First-principles data

B₂Ti in #191, point defect Cᵢ, most favorable site, C coordination: 2 B, host B off-lattice; r²SCAN; minimum C-B distance 1.36 Å; C–vacancy distance (vacancy on the nearest ideal B site) 0.87 Å
B₂Hf in #191, C trapped at a vacancy of B, nearest neighbors of C: 3 B; r²SCAN; minimum C-B distance 1.77 Å; C–vacancy distance (vacancy on the nearest ideal B site) 0.00 Å